Zn2Mg2Sr (space group I4/mmm) by PET-OMat-S (machine-learned potential) -> bulk modulus K 32 GPa
Al6Ir5 (space group Immm) by AM05 -> computed Eg 0.0 eV
In6Pd2Ni2Ca (space group Amm2) by r2SCAN+rVV10 -> D(E) averaged from about 0.4 eV below to about 0.4 eV above EF 0.401 states/eV per atom
C28H16S2 (space group P2_1/c), at 6 GPa by rVV10 (remark: without LO-TO splitting) -> highest Γ-point phonon frequency 3255 cm^-1